[r2SCAN+rVV10] MgCaS2 (#166), anion: S: reaction energy for hydrolysis to H2S = -0.44 eV per H₂O
[DFT (r2SCAN)] BaLiBS3 (#14), anion: S: reaction energy for hydrolysis to H2S = -1.04 eV per H₂O
[DFT (r2SCAN)] tetragonal silicon disulfide (#122), anion: S: reaction energy for hydrolysis to H2S = -1.23 eV per H₂O
[DFT (r2SCAN)] In4SeS5 (#74), anion: S: reaction energy for hydrolysis to H2S = 0.06 eV per H₂O
[r2SCAN+rVV10] Sm2Se2S (Pnma), anion: S: reaction energy for hydrolysis to H2S = -0.48 eV per H₂O
[DFT (r2SCAN)] InZn2AgS4 (#121), anion: S: reaction energy for hydrolysis to H2S = 0.12 eV per H₂O
[r2SCAN+rVV10] Bi7MoSb24S48 (Cm), anion: S: reaction energy for hydrolysis to H2S = 0.31 eV per H₂O
[r2SCANh] GeSi2S6 (C2/c), anion: S: reaction energy for hydrolysis to H2S = -1.25 eV per H₂O